DFT results

At the LDA level, polar o-HfO2 co-doped on the cation sublattice with Mg (3.12%) and Mo (3.12%) (no applied stress, Hf30MgMoO64 quasirandom supercell (one configuration), homogeneous reversal via polar-spacer layer interchange) (remark: not checked against measurements; another path to the same state is lower) shows an activation barrier for ferroelectric switching of 114.6 meV per formula unit.
According to r²SCAN, polar o-Hf0.5Zr0.5O2 co-doped on the cation sublattice with Al (6.25%) and Ta (6.25%) ((001) film, biaxial strain ε = -2%, one Hf14Zr14Al2Ta2O64 quasirandom cell, lowest-lying unconstrained +P to −P path found, 32 f.u.) (remark: not checked against measurements; the path passes a structure below both polar states) has an activation barrier for ferroelectric switching of 37.0 meV per formula unit.
At the HSE06 on r2SCAN+rVV10 geometries level, polar orthorhombic Hf0.5Zr0.5O2 (space group Pca2₁) (film orientation (011), biaxial strain -2%, one Hf16Zr16O64 SQS, switching path: uniform, polar ↔ spacer layer swap) (remark: not checked against measurements) shows an activation barrier for ferroelectric switching of 47.9 meV per formula unit.
According to LDA, vacancy-compensated Sc-doped Pca2₁ Hf0.5Zr0.5O2, Sc on 12.5% of cation sites and vacancies on 3.12% of O sites ((111) layer under equibiaxial strain of 0%, one Hf14Zr14Sc4O62 special quasi-random cell, domain-wall-free switching through Pbcm with oxygen displaced across the cation layers) (remark: not checked against measurements) has an activation barrier for ferroelectric switching of 180.6 meV per formula unit, an E_reversed − E_initial (dopants fixed in place) of 17.6 meV per formula unit and a spontaneous polarization Ps (half the switched charge along c) of 75.6 μC/cm2.
According to HSE06 on r2SCAN+rVV10 geometries, polar o-ZrO2 co-doped on the cation sublattice with Ba (3.12%) and W (3.12%) (stress-free, single Zr30BaWO64 special quasirandom structure, collective polarization reversal through the nonpolar tetragonal intermediate) (remark: not checked against measurements) has an activation barrier for ferroelectric switching of 25.6 meV per formula unit.
According to LDA, wurtzite BeO doped with 41.7% Mg on the cation sites (zero stress, one Be28Mg20O48 SQS supercell, coherent switching path through the planar layered-hexagonal structure) (remark: not checked against measurements) has an activation barrier for ferroelectric switching of 168.0 meV per formula unit and an E_reversed − E_initial (dopants fixed in place) of 0.2 meV per formula unit.
According to LDA, vacancy-compensated Sc-doped Pca2₁ HfO2, Sc on 6.25% of cation sites and vacancies on 1.56% of O sites ((111) layer under equibiaxial strain of 0%, one Hf30Sc2O63 special quasi-random cell, domain-wall-free switching through Pbcm with oxygen displaced across the cation layers) (remark: not checked against measurements) has an activation barrier for ferroelectric switching of 167.5 meV per formula unit, an E_reversed − E_initial (dopants fixed in place) of 1.7 meV per formula unit and a spontaneous polarization Ps (half the switched charge along c) of 67.0 μC/cm2.
At the HSE06 on r2SCAN+rVV10 geometries level, wurtzite AlN with Hf on 6.25% of the cation sites and compensating vacancies on 2.08% of the cation sites ((0001) film at 0% biaxial strain, one quasi-random Al44Hf3N48 cell, lowest unconstrained path found for polarization reversal in 48 formula units) (remark: not checked against measurements) shows an activation barrier for ferroelectric switching of 77.7 meV per formula unit.
At the LDA level, polar o-ZrO2 co-doped on the cation sublattice with Mg (3.12%) and Mo (3.12%) (stress-free, single Zr30MgMoO64 special quasirandom structure, collective polarization reversal through the Pbcm intermediate with oxygen crossing the cation planes) (remark: not checked against measurements) shows an activation barrier for ferroelectric switching of 126.4 meV per formula unit, an E_reversed − E_initial (dopants fixed in place) of -0.8 meV per formula unit and a spontaneous polarization Ps (half the switched charge along c) of 67.2 μC/cm2.
At the HSE06 on r2SCAN+rVV10 geometries level, vacancy-compensated Be-doped Pca2₁ Hf0.5Zr0.5O2, Be on 3.12% of cation sites and vacancies on 1.56% of O sites (-2% biaxially strained (111) film, disorder represented by a single Zr16Hf15BeO63 SQS, concerted polarization flip along the tetragonal pathway) (remark: not checked against measurements; the tetragonal structure is distorted) shows an activation barrier for ferroelectric switching of 29.1 meV per formula unit.
At the HSE06 on r2SCAN+rVV10 geometries level, polar o-Hf0.5Zr0.5O2 co-doped on the cation sublattice with Mg (6.25%) and W (6.25%) (stress-free, single Hf14Zr14Mg2W2O64 special quasirandom structure, collective polarization reversal through the Pbcm intermediate with oxygen crossing the cation planes) (remark: not checked against measurements) shows an activation barrier for ferroelectric switching of 163.2 meV per formula unit.
According to HSE06 on r2SCAN+rVV10 geometries, polar orthorhombic (Pca21) ZrO2 ((101) film at -2% biaxial strain, uniform polarization reversal with the polar and spacer layers swapping roles) (remark: not checked against measurements; may be too low, as this method's own top may lie elsewhere) has an activation barrier for ferroelectric switching of 23.2 meV per formula unit.
At the HSE06 on r2SCAN+rVV10 geometries level, wurtzite AlN with Mg on 8.33% of the cation sites and Zr on 8.33% of the cation sites ((0001) film at +3% biaxial strain, one quasi-random Al40Mg4Zr4N48 cell, lowest unconstrained path found for polarization reversal in 48 formula units) (remark: not checked against measurements) shows an activation barrier for ferroelectric switching of 62.4 meV per formula unit.
At the HSE06 on r2SCAN+rVV10 geometries level, wurtzite GaN with Sr on 8.33% of the cation sites and Hf on 8.33% of the cation sites (stress-free, one quasi-random Ga40Sr4Hf4N48 cell, lowest unconstrained path found for polarization reversal in 48 formula units) (remark: not checked against measurements) shows an activation barrier for ferroelectric switching of 83.2 meV per formula unit.
According to HSE06 on r2SCAN+rVV10 geometries, polar o-ZrO2 co-doped on the cation sublattice with La (6.25%) and Nb (6.25%) ((001) layer under equibiaxial strain of +2%, one Zr28La2Nb2O64 special quasi-random cell, domain-wall-free switching through Pbcm with oxygen displaced across the cation layers) (remark: not checked against measurements) has an activation barrier for ferroelectric switching of 179.9 meV per formula unit.
At the r²SCAN level, polar o-ZrO2 co-doped on the cation sublattice with Mg (3.12%) and W (3.12%) (stress-free, single Zr30MgWO64 special quasirandom structure, collective polarization reversal through the Pbcm intermediate with oxygen crossing the cation planes) (remark: not checked against measurements) shows an activation barrier for ferroelectric switching of 141.0 meV per formula unit, an E_reversed − E_initial (dopants fixed in place) of -1.5 meV per formula unit and a spontaneous polarization Ps (half the switched charge along c) of 69.9 μC/cm2.
At the PBEsol level, polar o-ZrO2 co-doped on the cation sublattice with Ca (6.25%) and Mo (6.25%) (stress-free, single Zr28Ca2Mo2O64 special quasirandom structure, collective polarization reversal through the nonpolar tetragonal intermediate) (remark: not checked against measurements; probably an upper bound) shows an activation barrier for ferroelectric switching of 20.3 meV per formula unit.
At the PBEsol level, wurtzite ZnO with Li on 8.33% of the cation sites and Al on 8.33% of the cation sites (stress-free, one quasi-random Zn40Li4Al4O48 cell, uniform polarization reversal through the layered hexagonal structure) (remark: not checked against measurements) shows an activation barrier for ferroelectric switching of 77.4 meV per formula unit, an E_reversed − E_initial (dopants fixed in place) of 0.1 meV per formula unit and a spontaneous polarization Ps (half the switched charge along c) of 85.4 μC/cm2.
According to LDA, vacancy-compensated Lu-doped Pca2₁ HfO2, Lu on 6.25% of cation sites and vacancies on 1.56% of O sites ((001) film, biaxial strain ε = 0%, one Hf30Lu2O63 quasirandom cell, lowest-lying unconstrained +P to −P path found, 32 f.u.) (remark: not checked against measurements; the path passes a structure below both polar states) has an activation barrier for ferroelectric switching of 33.5 meV per formula unit.
At the PBEsol level, Hf0.5Zr0.5O2:(Al,H) in the polar Pca2₁ phase, 6.25% cation-site Al and 3.12% anion-site H (no applied stress, Hf15Zr15Al2O62H2 quasirandom supercell (one configuration), homogeneous reversal via polar-spacer layer interchange) (remark: not checked against measurements; the saddle didn't fully converge) shows an activation barrier for ferroelectric switching of 49.7 meV per formula unit.
According to LDA, polar orthorhombic (Pca21) ZrO2 with La on 6.25% of the cation sites and H on 3.12% of the anion sites (stress-free, one quasi-random Zr30La2O62H2 cell, uniform polarization reversal with the polar and spacer layers swapping roles) (remark: not checked against measurements) has an activation barrier for ferroelectric switching of 54.6 meV per formula unit, an E_reversed − E_initial (dopants fixed in place) of 34.2 meV per formula unit and a spontaneous polarization Ps (half the switched charge along c) of 52.2 μC/cm2.
At the PBEsol level, polar o-HfO2 co-doped on the cation sublattice with La (3.12%) and P (3.12%) (stress-free, single Hf30LaPO64 special quasirandom structure, collective polarization reversal through the Pbcm intermediate with oxygen crossing the cation planes) (remark: not checked against measurements) shows an activation barrier for ferroelectric switching of 166.6 meV per formula unit, an E_reversed − E_initial (dopants fixed in place) of 6.1 meV per formula unit and a spontaneous polarization Ps (half the switched charge along c) of 73.3 μC/cm2.
At the HSE06 on r2SCAN+rVV10 geometries level, orthorhombic Pca2_1 Hf0.5Zr0.5O2:Sr (3.12% of cation sites) with compensating vacancies on 1.56% and additional uncompensated vacancies on 1.56% of the O sites (stress-free, single Zr16Hf15SrO62 special quasirandom structure, collective polarization reversal through the Pbcm intermediate with oxygen crossing the cation planes) (remark: not checked against measurements) shows an activation barrier for ferroelectric switching of 172.2 meV per formula unit.
According to PBEsol, HfO2:Ce (Pca2₁, Ce on 12.5% of cation sites) (-2% biaxially strained (001) film, disorder represented by a single Hf28Ce4O64 SQS, concerted polarization flip along the tetragonal pathway) (remark: not checked against measurements) has an activation barrier for ferroelectric switching of 52.1 meV per formula unit, an E_reversed − E_initial (dopants fixed in place) of 5.1 meV per formula unit and a spontaneous polarization Ps (half the switched charge along c) of 53.7 μC/cm2.
At the HSE06 on r2SCAN+rVV10 geometries level, vacancy-compensated Mg-doped Pca2₁ ZrO2, Mg on 6.25% of cation sites and vacancies on 3.12% of O sites (0% biaxially strained (111) film, disorder represented by a single Zr30Mg2O62 SQS, concerted polarization flip along the tetragonal pathway) (remark: not checked against measurements; the tetragonal structure is distorted) shows an activation barrier for ferroelectric switching of 15.9 meV per formula unit.
According to PBEsol, vacancy-compensated Lu-doped Pca2₁ ZrO2, Lu on 6.25% of cation sites and vacancies on 1.56% of O sites (-2% biaxially strained (111) film, disorder represented by a single Zr30Lu2O63 SQS, concerted polarization flip along the tetragonal pathway) (remark: not checked against measurements; probably an upper bound) has an activation barrier for ferroelectric switching of 24.7 meV per formula unit.
According to PBEsol, orthorhombic Pca2_1 ZrO2:Mg (3.12% of cation sites) with compensating vacancies on 1.56% and additional uncompensated vacancies on 1.56% of the O sites (stress-free, single Zr31MgO62 special quasirandom structure, collective polarization reversal through the nonpolar tetragonal intermediate) (remark: not checked against measurements) has an activation barrier for ferroelectric switching of 37.4 meV per formula unit, an E_reversed − E_initial (dopants fixed in place) of 14.7 meV per formula unit and a spontaneous polarization Ps (half the switched charge along c) of 50.3 μC/cm2.
According to r²SCAN, wurtzite AlN co-doped with Ca (4.17% of cation sites) and Sn (4.17% of cation sites) (zero stress, one Al44Ca2Sn2N48 SQS supercell, best unconstrained minimum-energy path found for switching 48 f.u.) (remark: not checked against measurements) has an activation barrier for ferroelectric switching of 81.1 meV per formula unit.
According to HSE06 on r2SCAN+rVV10 geometries, vacancy-compensated Gd-doped Pca2₁ HfO2, Gd on 6.25% of cation sites and vacancies on 1.56% of O sites (film orientation (111), biaxial strain +1%, one Hf30Gd2O63 SQS, switching path: uniform, polar ↔ spacer layer swap) (remark: not checked against measurements; may be too low, as this method's own top may lie elsewhere; another path to the same state is lower) has an activation barrier for ferroelectric switching of 59.2 meV per formula unit.
At the r²SCAN level, vacancy-compensated Ga-doped Pca2₁ Hf0.25Zr0.75O2, Ga on 6.25% of cation sites and vacancies on 1.56% of O sites (zero stress, one Zr23Hf7Ga2O63 SQS supercell, best unconstrained minimum-energy path found for switching 32 f.u.) (remark: not checked against measurements) shows an activation barrier for ferroelectric switching of 25.1 meV per formula unit.
At the r2SCAN+rVV10 level, wurtzite GaN doped with 8.33% In on the cation sites ((0001) film, biaxial strain ε = +1%, one Ga44In4N48 quasirandom cell, lowest-lying unconstrained +P to −P path found, 48 f.u.) (remark: not checked against measurements) shows an activation barrier for ferroelectric switching of 112.8 meV per formula unit.
At the r²SCAN level, polar orthorhombic (Pca21) ZrO2 with Zn on 3.12% of the cation sites and compensating vacancies on 1.56% of the O sites ((001) film at 0% biaxial strain, one quasi-random Zr31ZnO63 cell, uniform polarization reversal with oxygen crossing the cation planes, through Pbcm) (remark: not checked against measurements) shows an activation barrier for ferroelectric switching of 137.0 meV per formula unit, an E_reversed − E_initial (dopants fixed in place) of 0.0 meV per formula unit and a spontaneous polarization Ps (half the switched charge along c) of 67.4 μC/cm2.